We ran PBE0-D3(BJ)//ωB97X-D3(BJ) on the gas-phase dissociation SnCl3(OiPr) → SnCl3 + OiPr (remark: not checked against measurements) and found that its bond dissociation energy (BDE) at 0 K is 2.96 eV. We ran B2GP-PLYP-D3(BJ)//ωB97X-D3(BJ) on the gas-phase dissociation Zr(NMe2)(OH) → Zr(OH) + NMe2 (remark: not checked against measurements; a ground state's spin is unsure; spin-contaminated) and found that its bond dissociation energy (BDE) at 0 K is 3.82 eV. We ran B2GP-PLYP-D3(BJ)//ωB97X-D3(BJ) on the dissociation of SnH2Br2 into SnHBr2 and H in the gas phase (remark: not checked against measurements) and found that its bond dissociation energy (BDE) at 0 K is 2.88 eV. When the gas-phase dissociation HtBu-amd → (CH3)2CNHC(CH3)NC(CH3)3 + CH3 (parent molecule: N,N'-di-tert-butylacetamidine) is calculated with r2SCAN-D4//ωB97X-D3(BJ) (remark: not checked against measurements), the bond dissociation energy (BDE) at 0 K is 3.08 eV. We ran PBE0-D3(BJ)//ωB97X-D3(BJ) on the gas-phase dissociation SiFBrI → SiFI + Br (remark: not checked against measurements) and found that its bond dissociation energy (BDE) at 0 K is 2.34 eV. When the gas-phase dissociation AlCl2(NEt2) → AlCl2 + NEt2 is calculated with PBE0-D3(BJ)//ωB97X-D3(BJ) (remark: not checked against measurements), the bond dissociation energy (BDE) at 0 K is 3.74 eV. We ran PBE0-D3(BJ)//ωB97X-D3(BJ) on the gas-phase dissociation SiH2(SiMe3) → SiH(SiMe3) + H (remark: not checked against measurements) and found that its bond dissociation energy (BDE) at 0 K is 3.21 eV. When the dissociation of SnBr3I into SnBr3 and I in the gas phase is calculated with B2GP-PLYP-D3(BJ)//ωB97X-D3(BJ) (remark: not checked against measurements), the bond dissociation energy (BDE) at 0 K is 2.37 eV. We ran CCSD(T)//ωB97X-D3(BJ) on the gas-phase dissociation GeMe2Br2 → GeMeBr2 + CH3 (remark: not checked against measurements) and found that its bond dissociation energy (BDE) at 0 K is 3.36 eV. When the dissociation of TeO2Cl2 into TeOCl2 and O in the gas phase is calculated with r2SCAN-D4//ωB97X-D3(BJ) (remark: not checked against measurements), the bond dissociation energy (BDE) at 0 K is 2.10 eV. We ran B2GP-PLYP-D3(BJ)//ωB97X-D3(BJ) on the dissociation of AlFCl2 into AlCl2 and F in the gas phase (remark: not checked against measurements) and found that its bond dissociation energy (BDE) at 0 K is 6.55 eV. We ran PBE0-D3(BJ)//ωB97X-D3(BJ) on the gas-phase dissociation GaCl(OiPr) → Ga(OiPr) + Cl (remark: not checked against measurements) and found that its bond dissociation energy (BDE) at 0 K is 2.25 eV. We ran r2SCAN-D4//ωB97X-D3(BJ) on cleavage of the Mo(NH2)3–NH2 bond in gas-phase Mo(NH2)4 (remark: not checked against measurements) and found that its bond dissociation energy (BDE) at 0 K is 2.81 eV. We ran ωB97M-V//ωB97X-D3(BJ) on the dissociation of CFClBrI into CFClI and Br in the gas phase (remark: not checked against measurements) and found that its bond dissociation energy (BDE) at 0 K is 2.45 eV. When the gas-phase dissociation MoCl5(SMe2) → MoCl4(SMe2) + Cl is calculated with r2SCAN-D4//ωB97X-D3(BJ) (remark: not checked against measurements), the bond dissociation energy (BDE) at 0 K is 2.00 eV. When the dissociation of YOCl into YO and Cl in the gas phase is calculated with CCSD(T)//ωB97X-D3(BJ) (remark: not checked against measurements), the bond dissociation energy (BDE) at 0 K is 4.63 eV.